Simulation summary

formula; space group; method; remark; result
ScSbS3; R3c; r2SCAN; -; formation energy from the elements -1.22 eV per atom
MoAu2Cu; P4mm; MS2; -; density of states within about 0.2 eV of the Fermi energy 0.533 states/eV per atom
AgMg2GaS4; I-42m; HSE06; -; calculated VBM–CBM gap 3.29 eV
Ti3SnN2; P63/mmc; HSE06; doubtful: it includes the strain energy of another functional's geometry; formation energy from the elements -1.34 eV per atom